At the PBE level, wurtzite AlN (-0.8% biaxial strain in the (10-10) plane) shows a c lattice constant of 4.984 Å, a volumetric mass density of 3.225 g cm⁻³, an average nearest-neighbor distance ⟨dNN⟩ of 1.897 Å, a minimum first-shell distance around N of 1.897 Å, a largest N–ligand distance in the first coordination shell of 1.907 Å and a perpendicular strain ε⊥ along the (101̄0) normal of 0.489 %. When AlN (hexagonal, P63mc) is measured, a = 3.111, c = 4.974 Å (ceramic, after sintering at 4.95 GPa and 1700 C, X-ray diffraction). When unstrained AlN (point group 6mm, P63mc) is measured, the density is 3.26 g/cm³.
According to r2SCAN, C16 Zr₂Ni (-1.5% biaxial strain in the (100) plane) has a c lattice constant of 5.166 Å, a volumetric mass density of 7.370 g cm⁻³, an average nearest-neighbor distance ⟨dNN⟩ of 2.675 Å, a minimum first-shell distance around Ni of 2.583 Å, a largest Ni–ligand distance in the first coordination shell of 2.778 Å and a perpendicular strain ε⊥ along the (100) normal of 2.060 %. In experiments on unstrained Zr2Ni (CuAl2 (C16) type, I4/mcm), a = 6.483, c = 5.267 Å (298 K). In experiments on unstrained Zr2Ni (I4/mcm), the density is 7.234 g/cm³ (single crystal, 293 K).
At the PBEsol level, BaCaF₄ in R3̄m, no. 166 (remark: doubtful) shows a c lattice constant of 20.00 Å.
According to r2SCAN, FeLa₂BiO₆ in R3̄, no. 148 (-1.6% uniaxial strain along [1-100]) has a c lattice constant of 13.96 Å, a volumetric mass density of 7.354 g cm⁻³, an average nearest-neighbor distance ⟨dNN⟩ of 2.123 Å, a minimum first-shell distance around O of 2.015 Å, a largest O–ligand distance in the first coordination shell of 2.058 Å and an average Poisson strain of 0.574 %.
At the PBE level, TiMo₅ in P4/mmm, no. 123 (+1% uniaxial strain along [100]) shows a c lattice constant of 9.494 Å, a volumetric mass density of 9.192 g cm⁻³, an average nearest-neighbor distance ⟨dNN⟩ of 2.730 Å, a minimum first-shell distance around Mo of 2.717 Å, a largest Mo–ligand distance in the first coordination shell of 2.764 Å and an average Poisson strain of -0.278 %.
According to PBEsol, TiPbCSn in P3m1, no. 156 (at 4 GPa) (remark: doubtful) has a c lattice constant of 16.12 Å and a volumetric strain of -4.699 %.
According to PBE+D3(BJ), Nb₃VSe₄Te₄ in P3m1, no. 156 (+2% biaxial strain in the (10-10) plane) has a c lattice constant of 25.77 Å, a volumetric mass density of 6.986 g cm⁻³, an average nearest-neighbor distance ⟨dNN⟩ of 2.657 Å, a minimum first-shell distance around Nb of 2.594 Å, a largest Nb–ligand distance in the first coordination shell of 2.785 Å and a perpendicular strain ε⊥ along the (101̄0) normal of -1.194 %.
At the PBEsol level, CdHgS₂ in P3m1, no. 156 (+1.6% biaxial strain in the (10-10) plane) shows a c lattice constant of 6.859 Å, a volumetric mass density of 6.137 g cm⁻³, an average nearest-neighbor distance ⟨dNN⟩ of 2.544 Å, a minimum first-shell distance around Hg of 2.555 Å, a largest Hg–ligand distance in the first coordination shell of 2.564 Å and a perpendicular strain ε⊥ along the (101̄0) normal of -1.821 %.
At the PBEsol level, Cs₂SnGeBr₆ in P4/m, no. 83 (+0.8% biaxial strain in the (100) plane) shows a c lattice constant of 5.683 Å, a volumetric mass density of 4.364 g cm⁻³, an average nearest-neighbor distance ⟨dNN⟩ of 2.981 Å, a minimum first-shell distance around Br of 2.736 Å, a largest Br–ligand distance in the first coordination shell of 2.890 Å and a perpendicular strain ε⊥ along the (100) normal of -0.739 %.
According to PBEsol, MoN in P6₃/mmc, no. 194 (+0.8% uniaxial strain along [11-20]) has a c lattice constant of 11.29 Å, a volumetric mass density of 9.251 g cm⁻³, an average nearest-neighbor distance ⟨dNN⟩ of 2.146 Å, a minimum first-shell distance around Mo of 2.130 Å, a largest Mo–ligand distance in the first coordination shell of 2.194 Å and an average Poisson strain of -0.184 %. In the lab, unstrained MoN (phase not stated) shows a density of 9180 kg/m³, or 9.18 g/cm³.
According to PBE, Pb₂ZrTiO₆ in P4mm, no. 99 (-1% uniaxial strain along [100]) has a c lattice constant of 9.094 Å, a volumetric mass density of 7.500 g cm⁻³, an average nearest-neighbor distance ⟨dNN⟩ of 2.063 Å, a minimum first-shell distance around Zr of 1.943 Å, a largest Zr–ligand distance in the first coordination shell of 2.081 Å and an average Poisson strain of 0.891 %.
According to PBE, Sr₄SSe₃ in R3̄m, no. 166 (-0.5% uniaxial strain along [11-20]) has a c lattice constant of 43.33 Å, a volumetric mass density of 4.242 g cm⁻³, an average nearest-neighbor distance ⟨dNN⟩ of 3.107 Å, a minimum first-shell distance around Sr of 3.063 Å, a largest Sr–ligand distance in the first coordination shell of 3.139 Å and an average Poisson strain of 0.129 %.
At the PBE level, Sr2ZrNbO6 in I4/m (-1.2% biaxial strain in the (100) plane) shows a c lattice constant of 8.187 Å, a volumetric mass density of 5.570 g cm⁻³, an average nearest-neighbor distance ⟨dNN⟩ of 2.151 Å, a minimum first-shell distance around O of 2.013 Å, a largest O–ligand distance in the first coordination shell of 2.109 Å and a perpendicular strain ε⊥ along the (100) normal of 1.038 %.
At the PBE+D3(BJ) level, α-HgS shows a c lattice constant of 9.507 Å, a volumetric mass density of 8.245 g cm⁻³ and an average nearest-neighbor distance ⟨dNN⟩ of 2.424 Å. As measured, HgS (P3221) has a = 4.146, c = 9.497 Å (cinnabar) and a density of 8.1 g/cm³ (cinnabar).
According to PBE, Al3B2P2As3 in R3m (-3% biaxial strain in the (11-20) plane) has a c lattice constant of 45.17 Å, a volumetric mass density of 3.611 g cm⁻³, an average nearest-neighbor distance ⟨dNN⟩ of 2.156 Å, a minimum first-shell distance around As of 2.054 Å, a largest As–ligand distance in the first coordination shell of 2.422 Å and a perpendicular strain ε⊥ along the (112̄0) normal of 1.930 %.
At the PBE level, TiCrC₂ in R3̄m, no. 166 (+2% uniaxial strain along [11-20]) (remark: doubtful) shows a c lattice constant of 14.50 Å, a volumetric mass density of 5.533 g cm⁻³, an average nearest-neighbor distance ⟨dNN⟩ of 2.069 Å, a minimum first-shell distance around Cr of 2.050 Å, a largest Cr–ligand distance in the first coordination shell of 2.076 Å and an average Poisson strain of -0.457 %.
At the PBE level, TiHfCN in R3m, no. 160 (-0.5% uniaxial strain along [11-20]) shows a c lattice constant of 15.41 Å, a volumetric mass density of 9.505 g cm⁻³, an average nearest-neighbor distance ⟨dNN⟩ of 2.203 Å, a minimum first-shell distance around Hf of 2.252 Å, a largest Hf–ligand distance in the first coordination shell of 2.261 Å and an average Poisson strain of 0.106 %.
At the PBEsol level, WMoO6 in P4/n (-1% uniaxial strain along [100]) shows a c lattice constant of 7.954 Å, a volumetric mass density of 5.835 g cm⁻³, an average nearest-neighbor distance ⟨dNN⟩ of 1.815 Å, a minimum first-shell distance around Mo of 1.730 Å, a largest Mo–ligand distance in the first coordination shell of 1.892 Å and an average Poisson strain of 0.106 %.
At the PBE level, stannite Cu₂ZnSnSe₄ (+0.5% biaxial strain in the (100) plane) shows a c lattice constant of 11.58 Å, a volumetric mass density of 5.420 g cm⁻³, an average nearest-neighbor distance ⟨dNN⟩ of 2.467 Å, a minimum first-shell distance around Zn of 2.509 Å, a largest Zn–ligand distance in the first coordination shell of 2.509 Å and a perpendicular strain ε⊥ along the (100) normal of -0.622 %. Experimentally, unstrained Cu2ZnSnSe4 (stannite, I-42m) has a = 5.681, c = 11.34 Å (300 K) and a density of 5.67 g/cm³ (298 K).
According to PBE, Si₂CGe in P3m1, no. 156 (+2% biaxial strain in the (10-10) plane) has a c lattice constant of 6.099 Å, a volumetric mass density of 3.680 g cm⁻³, an average nearest-neighbor distance ⟨dNN⟩ of 2.060 Å, a minimum first-shell distance around Si of 1.941 Å, a largest Si–ligand distance in the first coordination shell of 2.090 Å and a perpendicular strain ε⊥ along the (101̄0) normal of -1.845 %.
According to PBE, GeSi₆C₇ in R3m, no. 160 (+1% uniaxial strain along [11-20]) has a c lattice constant of 53.52 Å, a volumetric mass density of 3.567 g cm⁻³, an average nearest-neighbor distance ⟨dNN⟩ of 1.902 Å, a minimum first-shell distance around C of 1.884 Å, a largest C–ligand distance in the first coordination shell of 2.004 Å and an average Poisson strain of -0.146 %.
At the PBE level, ScGaAl2N4 in P4mm (-2% uniaxial strain along [100]) shows a c lattice constant of 8.505 Å, a volumetric mass density of 4.881 g cm⁻³, an average nearest-neighbor distance ⟨dNN⟩ of 2.031 Å, a minimum first-shell distance around Ga of 2.060 Å, a largest Ga–ligand distance in the first coordination shell of 2.342 Å and an average Poisson strain of 0.395 %.
According to PBEsol, MnAu₂ in I4/mmm, no. 139 (+1.5% biaxial strain in the (001) plane) (remark: doubtful) has a c lattice constant of 8.536 Å and a largest Mn–ligand distance in the first coordination shell of 2.886 Å. When unstrained MnAu2 (MoSi2 type, I4/mmm) is measured, a = 3.37, c = 8.78 Å.
At the PBEsol level, TiBiFe₂O₆ in R3, no. 146 (-2% biaxial strain in the (11-20) plane) shows a c lattice constant of 13.78 Å, a volumetric mass density of 6.982 g cm⁻³, an average nearest-neighbor distance ⟨dNN⟩ of 1.977 Å, a minimum first-shell distance around Ti of 1.930 Å, a largest Ti–ligand distance in the first coordination shell of 2.057 Å and a perpendicular strain ε⊥ along the (112̄0) normal of 2.102 %.
According to PBEsol, AgCo in R3̄m, no. 166 (remark: doubtful) has a c lattice constant of 13.37 Å.
At the PBEsol level, GaAlB3N5 in R3m (-1.5% biaxial strain in the (11-20) plane) shows a c lattice constant of 34.05 Å, a volumetric mass density of 4.318 g cm⁻³, an average nearest-neighbor distance ⟨dNN⟩ of 1.607 Å, a minimum first-shell distance around Ga of 1.817 Å, a largest Ga–ligand distance in the first coordination shell of 1.868 Å and a perpendicular strain ε⊥ along the (112̄0) normal of 0.865 %.
According to PBE, GaAl in R3̄m, no. 166 (-3% biaxial strain in the (10-10) plane) (remark: doubtful) has a c lattice constant of 13.39 Å.
According to PBEsol, Zn2HfSnO6 in R3 (+2.4% biaxial strain in the (11-20) plane) has a c lattice constant of 14.53 Å, a volumetric mass density of 7.444 g cm⁻³, an average nearest-neighbor distance ⟨dNN⟩ of 2.003 Å, a minimum first-shell distance around O of 1.970 Å, a largest O–ligand distance in the first coordination shell of 2.407 Å and a perpendicular strain ε⊥ along the (112̄0) normal of -2.067 %.
According to PBEsol, Al₅P₂As₃ in I4̄m2, no. 119 (-2% uniaxial strain along [100]) has a c lattice constant of 28.23 Å, a volumetric mass density of 3.229 g cm⁻³, an average nearest-neighbor distance ⟨dNN⟩ of 2.401 Å, a minimum first-shell distance around P of 2.374 Å, a largest P–ligand distance in the first coordination shell of 2.388 Å and an average Poisson strain of 0.515 %.
According to PBE, Cd3Hg2Te5 in R3m (-2% biaxial strain in the (100) plane) has a c lattice constant of 56.14 Å, a volumetric mass density of 6.401 g cm⁻³, an average nearest-neighbor distance ⟨dNN⟩ of 2.845 Å, a minimum first-shell distance around Cd of 2.838 Å, a largest Cd–ligand distance in the first coordination shell of 2.864 Å and a perpendicular strain ε⊥ along the (100) normal of 1.756 %.
At the PBEsol level, NaMg₁₄Nb in P6̄m2, no. 187 (-1.5% biaxial strain in the (11-20) plane) shows a c lattice constant of 10.00 Å, a volumetric mass density of 2.162 g cm⁻³, an average nearest-neighbor distance ⟨dNN⟩ of 3.042 Å, a minimum first-shell distance around Nb of 2.982 Å, a largest Nb–ligand distance in the first coordination shell of 3.238 Å and a perpendicular strain ε⊥ along the (112̄0) normal of 2.121 %.
According to r2SCAN, Pb3ZrTi2O9 in Pmm2 (remark: doubtful) has a c lattice constant of 4.321 Å.